Simulation summary

- Ti2CuAl3 [P63/mmc], (10-10) surface, 8.9 Å film: HSE06 WF 4.1 eV
- β-Ga2Se3 [Cc, monoclinic], C_Ga (site 2 of 2), 1 out of 12: HSE06 (remark: doubtful: the result may have an error that comes from the set-up or the analysis) mean distance between the dopant and its 4 nearest neighbours 2.260 Å
- SrY3Zn4 [P4/mmm, tetragonal], Zn_Sr^0, 32-atom supercell: HSE03 DOS near EF (about ±0.4 eV) 0.653 states/eV per atom
- GeSi3C3Sn [P3m1, trigonal], Ge_i^0, 48-atom supercell: HSE06 (remark: doubtful: the cells may differ in a second way, such as a distortion that only some of them made, so their differences needn't come from the stated change) DOS near EF (about ±0.4 eV) 0.082 states/eV per atom
- Y4GeBiSe2 [P2/m, monoclinic], Se_i^0, 32-atom supercell: PBEsol DOS near EF (about ±0.4 eV) 0.275 states/eV per atom
- Rb2K2ZnP2 [R3m, rhombohedral]: LDA (remark: doubtful: it includes the strain energy of another functional's geometry) ΔE_mix vs. R-3m K4ZnP2 and R-3m Rb4ZnP2 5.959 meV/atom
- Rh5Al(101) slab [P4/mmm, tetragonal], d_slab = 10.6 Å: r2SCAN DOS near EF (about ±0.2 eV) 1.175 states/eV per atom
- Fe3Al [P4/mmm], Ni substituting for Fe (next to 2 Al and 12 Fe), 1 in 24: r2SCAN DOS near EF (about ±0.4 eV) 0.540 states/eV per atom, spin polarization around the Fermi energy -36.91 %, net spin magnetization integrated over the cell 58.21 μ_B, largest single-site spin moment (m_max) 2.775 μ_B
- V9W4 [R-3m, rhombohedral], v_V^0 (6-fold site), 52-atom supercell: PBEsol DOS near EF (about ±0.4 eV) 0.941 states/eV per atom
- ZrPtNi2Pd2 [Imm2]: r2SCAN average distance between Pd and its 6 nearest neighbours 2.509 Å
- MgNi2Al [P4/mmm]: r2SCAN cell length a 2.873 Å, c lattice constant 6.169 Å, crystal density 5.498 g/cm³, average distance from each atom to its closest neighbor 2.504 Å, closest atom–atom distance 2.453 Å
- Pt7Ag6 [R-3m]: PBEsol volume 17 A^3/atom